When an ordered monolayer of the phosphonic acid C18H39O3P (R-PO(OH)2 → RPO3H* + H*, R = octadecyl, H* on a surface anion) on clean monoclinic ZrO2(001) (3.73 molecules per nm², 1 per cell) is calculated with rev-vdW-DF2 (remark: this kind of calculation missed its lab check; such tilts were far too large; includes a rearrangement of the surface), the chain tilt angle from the surface normal is 49 degrees.